Calculated properties

rev-vdW-DF2//r2SCAN+rVV10 run on Si0.5Ge0.5(100)-(2×1), with one H on each dimer atom, etch step (*Ge)(*GeH)(*Si)SiH + F2(g) → (*GeH)(*Si)SiHF + *GeF (F2 breaking the Si-Ge back bond), at the Si that starts bonded to H at 1.49, Si at 2.36, Ge at 2.40 and Ge at 2.45 Å, whose 2.40 Å bond breaks, 1.22 nm² cell (remark: not checked against measurements; one random arrangement of the alloy) finished: energy of reaction (infinitely separated reactants to product) = -5.98 eV
optB88-vdW//rev-vdW-DF2 run on MoBr on the (111) surface of molybdenum (remark: the same calculation in rev-vdW-DF2 missed its lab check) finished: formation energy referenced to solid Mo and gas-phase HBr and H₂ = -2.27 eV
PBEsol ΔSCF on r2SCAN+rVV10 geometries run on bare Cu(111), C atom (in C3H9Si; bonded to 3 H and Si; one of 3 alike) of the adsorbed product of the step SiMe3(NMe2) → SiMe3* + NMe2*, coverage 1.14 per nm² (remark: not checked against measurements; the product may have lower forms) finished: shift in carbon 1s binding energy, after adding the work function of the surface without adsorbate, from that of C bonded to 3 H and one Si in N,N-dimethyltrimethylsilylamine vapour = -1.16 eV
B3LYP-D4/C-PCM run on second transition state for Si–N bond breaking in aqueous silicon nitride etching by H2O with the aid of H₂SO₄ (cluster model Si(NH₂)₃-NH₂), 3 further explicit waters, etchant at 1 mol/L, its parts already together, associative path; at this point: H transfer finished: silicon–nitrogen separation along the bond to the leaving group = 2.011 Å, unsigned wavenumber of the imaginary mode = 511 cm-1